Cl$_{6}$HgNb$_{2}$ (No. 12) by HSE06+D3(BJ) => shear modulus (Hill average) 11.91 GPa, Young's modulus (Hill average) 30.78 GPa, Poisson's ratio (Hill average) 0.291